## clean 2×1-reconstructed Si(001) surface, band of the Si-Si stretch of SiH2 bonded to Si (one mode per cell) at the reacting site after the step Si2H6(g) → Si2H5* + H* (at the two atoms of one dimer (bare Si and bare Si)), 2.4 nm² cell
rev-vdW-DF2 results
remark: not checked against measurements; the product may have lower forms
integrated IR absorption intensity per cell, polarised along the surface normal: 1.1 km/mol

## α-cristobalite SiO2(101) with 4.9 single silanols per nm², band of the bend of OH bonded to Si (the higher in wavenumber of 2 such; one mode per cell) at the reacting site after the step Hf-O-H* + SiCl4 → Hf-O-SiCl3* + HCl (earlier: HfCl4 binds at O-H and loses Cl as HCl, then H2O replaces the grafted group's Cl with OH, releasing HCl (three times)), 1.6 nm² cell
r2SCAN+rVV10 results
remark: not checked against measurements; the product may have lower forms
integrated IR absorption intensity per cell, polarised along the surface normal: 4.2 km/mol